Computed values

HSE run on Ru-Co compound Ru₂Co (C2/c, No. 15) (remark: doubtful: the cell isn't fully relaxed) finished: V/N = 12.9 Å³ per atom